First-principles data

DFT (LDA) predicts that tetragonal (P42/nmc) HfO2 with Ho on 6.25% of the cation sites and compensating vacancies on 1.56% of the O sites (stress-free, one quasi-random Hf30Ho2O63 cell) (remark: the same calculation in r2SCAN+rVV10 missed its lab check) has a ΔE vs. Pca2_1 of 26.1 meV per formula unit.
DFT (LDA) predicts that antipolar orthorhombic (Pbca) ZrO2 with Ba on 6.25% of the cation sites and compensating vacancies on 3.12% of the O sites (clamped to the polar phase's (001) plane at -2% biaxial strain, in its own lowest orientation, one quasi-random Zr30Ba2O62 cell) (remark: not checked against measurements) has a short lattice constant of the pseudocubic cell of 4.911 Å, a median of the three pseudocubic lattice parameters of 5.149 Å and a longest cell edge in the pseudocubic setting of 5.261 Å.
LAK ΔSCF on r2SCAN geometries predicts that an O atom (bonded to 3 Hf at 2.03 to 2.29 Å; 3.3 Å from the defect's centre; 4.4 Å into the amorphous HfO2 from the electrode's outer plane) at interstitial O (1.8 Å into the amorphous HfO2 from the electrode's outer plane) in a stack of non-crystalline HfO2 confined between the (001) faces of two Ti3AlC electrodes (remark: atoms' shifts narrowly missed their lab check; one small model of the interface; the stack's own moments are left out; the shift's zero is unsure by a few tenths of an eV) has a ΔEB(O 1s) relative to the mean EB 3 to 5.5 Å from the metal in amorphous HfO2 without the defect of 0.29 eV.
DFT-r2SCAN predicts that an O atom (bonded to 1 In, 1 Ga and 1 Zn; 2.76 Å from the defect) at an O vacancy holding two H (charge 0; as two H on metals; the missing O was bonded to 1 In, 1 Ga and 2 Zn; nearest metals Ga at 1.6 Å, Zn at 1.9 Å, In at 2.5 Å, Zn at 2.7 Å and Zn at 3.4 Å) in amorphous In-Ga-Zn oxide (In:Ga:Zn = 4:2:3) (remark: such values missed their lab check; a learned potential made the glass) has a ¹⁷O NMR quadrupolar coupling parameter C_Q of 6.18 MHz and a quadrupolar asymmetry parameter ηQ of 0.25.
PBEsol on HSE06 geometries gives the yttrium–hydrogen complex (Y(Hf)–H(i)) in o-HfO2 (Pca21) (charge -1, spin 1/2, about C1 symmetry, nucleus: Hf with 7 O at 2.03 to 2.26 Å, 4.35 Å from the atom with the most spin) (remark: this charge is never the stable one; the electron may be partly the host's own) a net spin within the atom's Voronoi cell of 0.007 electrons.
rev-vdW-DF2 predicts that an ordered monolayer of the carboxylic acid C3H6O2 (R-COOH → RCOO* + H*, R = ethyl, H* on a surface anion) on bare rutile SnO2(110) (3.11 molecules per nm², 2 per cell) (remark: this kind of calculation missed its lab check; sensitive to the slab's thickness; such changes were mostly too negative) has a change in work function after coating, taken as the vacuum-level step with band bending neglected of -1.95 eV.
RPBE//rev-vdW-DF2 gives the reaction TaH(NH3)Cp2* → TaH(NH2)Cp2* + H* on N-terminated ε-TaN(10-11) (remark: this method puts whole depositions too far uphill; an adsorbate's ring lies on the surface, and has nearly left its metal) a reaction energy E_rxn, non-interacting separate adsorbates of -1.09 eV.
DFT-r2SCAN gives an O atom (bonded to 3 In and 1 Zn; 2.90 Å from the defect) at an O vacancy with one H 3.9 Å away (charge -1; as H on metal; the missing O was bonded to 2 Ga and 1 Zn; the metals nearest to the vacant site are Ga at 1.3 Å, Ga at 2.1 Å, In at 2.1 Å, Ga at 3.3 Å and Ga at 3.4 Å) in amorphous In-Ga-Zn oxide (In:Ga:Zn = 1:2:1) (remark: such values missed their lab check; a learned potential made the glass; metals trap two of the electrons, and in HSE06 such forms are almost never as stable as charge +1) a ¹⁷O NMR quadrupolar coupling parameter C_Q of 2.36 MHz and a quadrupolar asymmetry parameter ηQ of 0.85.
ωB97M-V//ωB97X-D3(BJ) predicts that the gas-phase dissociative ionization e⁻ + BMe2(acac) → BMe2⁺ + acac + 2 e⁻ (acac: acetylacetonato) (remark: not checked against measurements) has a thermochemical threshold at 0 K of 11.53 eV.
ωB97M-V/SMD//B3LYP-D4 with no outer waters gives the aqueous conversion of [ZnI2(H2O)2] (tetrahedral, singlet) to [ZnI2(H2O)3] (trigonal bipyramidal, singlet) (balanced with H2O(l)) (remark: not checked against measurements) a Gibbs energy change under standard-state conditions at 25 °C of 7.2 kJ mol⁻¹.
DFT-r2SCAN gives Sb at the coincidence interface of Mo(110) with Ru(0001) (one solute atom per 1.05 nm², matched at 15:16 surface cells, rotated by 24.7°, Ru strained by 3% and 0.9%) (remark: this method missed its lab check; an idealized interface, with no sites tried inside the Ru) an effect of solute on work of separation, per solute atom, Rice-Wang (positive = cohesion-enhancing, negative = embrittling), Mo-side fracture surface carrying the solute of -2.23 eV and a change in ideal work of separation per area, solute remaining on the Mo surface of -0.34 J m⁻².
r2SCAN+rVV10 gives a surface Cu atom (bonded to 9 Cu, and to C of the adsorbate; level with the adsorbate-free surface's top heavy atom; one of 2 alike) beside intact adsorbed 3-hexyne on bare Cu(111) (coverage 0.67 per nm²) a minimum bond distance r_min(Cu–Cu) of 2.52 Å, a Cu-Cu bond length (max) of 2.56 Å and a distance from surface Cu to the bonded C atom of the adsorbate of 2.06 Å.
HSE06 on r2SCAN geometries predicts that Mn_Si at the perfect screw dislocation in Si (Fd-3m) (Burgers vector 1/2⟨110⟩, line along ⟨110⟩, core structure: glide set, reconstructed with a double period, one defect per 15.4 Å of line) (remark: the same calculation in r2SCAN missed its lab check) has a segregation energy to the dislocation with EF at VBM + 0.22 eV, sign chosen so that positive means attraction of 1.48 eV and a segregation energy to the dislocation with EF at VBM + 0.95 eV, sign chosen so that positive means attraction of 1.19 eV.
RPBE predicts that an isolated Si adatom on Ni(100) has an adatom–Ni bond length (shortest) at the most stable site of 2.25 Å, a vertical distance above the outermost atom of the clean surface, at the minimum-energy site of 1.35 Å, a Bader charge at the lowest-energy site of 0.40 e and a Hirshfeld spin moment (absolute value) of the adsorbed atom at its global-minimum adsorption site of 0.03 μ_B.
PBEsol ΔSCF on r2SCAN+rVV10 geometries predicts that an In atom (in C2H6In; bonded to 2 C, and to 2 O of the surface) of the adsorbed product of the step InMe3 → InMe2* + Me* on clean rutile TiO2(110) surface (adsorbed at an areal density of 0.87/nm²) (remark: its lab check passed, but had no case like this; its calibration, in a metal, may not carry over; the product may have lower forms) has an EB(In 3d5/2) (adsorbate-free surface E_vac = 0, calibrated to one experimental line) of 450.50 eV.
r2SCAN on r2SCAN+rVV10 geometries gives an Al atom (bonded to 2 C, and to 3 Co of the surface) of intact adsorbed AlEt3 on bare Co(0001) slab (adsorbed at an areal density of 1.19/nm²) (remark: partly dissociated, with a bond stretched by over 18%; at best metastable, as a reacted form is lower) a ground-state Bader charge of Al of 2.10 e, an Al Bader charge (core-hole state, incl. hole charge) of 1.39 e and a change in adsorbate Bader electron population from the ground state to the core-hole state (overestimates electron transfer) of 1.36.
r2SCAN on HSE06 geometries predicts that S on C's site next to Ti on Si's site in 4H-SiC (P63mc) (4H polytype, charge 0, spin 1, on the quasi-cubic site of C and the quasi-cubic site of Si, about C3v symmetry, nucleus: Ti with 4 C at 2.05 to 2.50 Å and 1 S at 2.31 Å, part of the defect and with the most spin) (remark: transition-metal guests' couplings missed their lab check; much of the isotropic part may be the PAW potential's error; the orbital term is left out, and may be large; in a test radical the isotropic part was over 25% off the all-electron value) has a ⁴⁷Ti isotropic hyperfine coupling constant of 12.5 MHz.
ωB97X-D3(BJ) gives the gas-phase protolysis TiHCpCl2 + H2 → TiH2CpCl + HCl a first reactant's reacting Ti–Cl bond length of 2.21 Å, a Mayer bond order of the reacting Ti-Cl bond in the first reactant of 1.11, a first reactant's Hirshfeld charge on titanium of 0.33 e, a hydrogen-hydrogen internuclear separation in the reacting bond of the second reactant of 0.76 Å and a Mayer bond order (MBO) of the second reactant's reacting H–H bond of 1.00.
DFT (LDA) gives polar orthorhombic (Pca21) Hf0.75Zr0.25O2 with Gd on 6.25% of the cation sites and compensating vacancies on 1.56% of the O sites (stress-free, one quasi-random Hf23Zr7Gd2O63 cell, uniform polarization reversal with oxygen crossing the cation planes, through Pbcm) (remark: the same calculation in r2SCAN+rVV10 missed its lab check; real films switch at far lower fields) a forward intrinsic coercive field (maximum-slope estimate from the switching path) of 18.7 MV/cm and an ideal coercive field from the steepest point of the switching energy profile, backward of 17.6 MV/cm.
PW6B95-D3(BJ)//ωB97X-D3(BJ) gives the reactant complex of the gas-phase protolysis NbH3Cp2 + HCl → NbH2Cp2Cl + H2 (singlet) (remark: not checked against measurements) an enthalpy change from the free reactants at 298 K of -29.1 kJ mol⁻¹.
DFT-r2SCAN gives an H atom (neighbours In at 1.83 Å (which has 5 O), In at 2.22 Å (5 O); nearest O at 2.49 and 2.52 Å) at interstitial H (charge -1; as H on metal; nearest metals In at 1.8 Å, In at 2.2 Å, Ga at 2.7 Å, Zn at 2.8 Å and Ga at 2.9 Å) in a-In–Ga–Zn–O with cation ratio In:Ga:Zn = 2:1:2 (remark: such values missed their lab check, which had only other elements; a learned potential made the glass; usually not the lowest form at this charge) a ²H quadrupole coupling C_Q (eQV_zz/h) of 0.042 MHz and a quadrupolar asymmetry parameter ηQ of 0.29.
DFT-r2SCAN predicts that an O atom (bonded to 3 Ga; 2.86 Å from the defect) at an O vacancy (charge 0; the missing O was bonded to 3 Ga; nearest metals Ga at 1.6 Å, Ga at 1.6 Å, Ga at 2.7 Å, Ga at 3.1 Å and Ga at 3.6 Å) in amorphous Ga2O3 (a-Ga2O3) (remark: such values missed their lab check; a learned potential made the glass) has a ¹⁷O NMR quadrupolar coupling parameter C_Q of 6.08 MHz and a quadrupolar asymmetry parameter ηQ of 0.32.
r2SCAN on r2SCAN+rVV10 geometries predicts that intact adsorbed NMe3 on non-crystalline SiO2 carrying 4.1 fluorine atoms per nm² of surface (adsorbed at an areal density of 0.69/nm²) (remark: one small patch, and a learned potential made the glass; the surface is metastable, as it has a lower form) has an adsorption-induced vacuum level shift ΔE_vac (relative to the surface without adsorbate) of -1.16 eV.
DFT-PBEsol gives F diffusion along the Σ19 (116)[1-10] symmetric tilt grain boundary in bcc W (remark: the same calculation in r2SCAN missed its lab check) an energy change on segregation from the lowest-energy site in bulk W (negative if energetically favourable) of -3.75 eV.